Calculated properties

HSE06 hybrid DFT predicts that an Y substitutional on Si in beta-silicon nitride (P63/m) (charge +1, spin 1, about Cs symmetry, nucleus: N with 2 Si at 1.78 Å, with the most spin) has a ¹⁴N HFC principal value A_ii (lowest in magnitude) of -2.37 MHz, a ¹⁴N principal hyperfine coupling constant (middle by magnitude) of 54.6 MHz, an A(¹⁴N) principal value (largest in magnitude) of 55.0 MHz and a core-polarization contribution to the ¹⁴N isotropic hyperfine coupling constant of -37.8 MHz.

HSE06 hybrid DFT predicts that an O substitutional on N neighboring a vacancy on the Ga sublattice in wurtzite gallium nitride (P63mc) (charge -1, spin 1/2, about C1 symmetry, nucleus: N with 3 Ga at 1.92 to 1.93 Å, with the most spin) has a ¹⁴N HFC principal value A_ii (lowest in magnitude) of -1.29 MHz, a ¹⁴N principal hyperfine coupling constant (middle by magnitude) of -1.34 MHz, an A(¹⁴N) principal value (largest in magnitude) of 114 MHz and a core-polarization contribution to the ¹⁴N isotropic hyperfine coupling constant of -39.2 MHz.

HSE06 hybrid DFT gives a F substitutional on O neighboring a vacancy on the N sublattice in sinoite (disilicon dinitride oxide) (charge -1, spin 1/2, about C1 symmetry, nucleus: N with 3 Si at 1.69 to 1.82 Å, 1.82 Å from the atom with the most spin) a ¹⁴N HFC principal value A_ii (lowest in magnitude) of 25.7 MHz, a ¹⁴N principal hyperfine coupling constant (middle by magnitude) of 26.1 MHz, an A(¹⁴N) principal value (largest in magnitude) of 32.1 MHz and a core-polarization contribution to the ¹⁴N isotropic hyperfine coupling constant of -1.33 MHz.

HSE06 hybrid DFT gives a B substitutional on Al neighboring a vacancy on the Al sublattice in wurtzite aluminum nitride (charge 0, spin 3/2, about C1 symmetry, nucleus: N with 3 Al at 1.86 to 1.88 Å, 3.76 Å from the atom with the most spin) a ¹⁴N HFC principal value A_ii (lowest in magnitude) of -0.19 MHz, a ¹⁴N principal hyperfine coupling constant (middle by magnitude) of -0.23 MHz, an A(¹⁴N) principal value (largest in magnitude) of 31.2 MHz and a core-polarization contribution to the ¹⁴N isotropic hyperfine coupling constant of -10.5 MHz.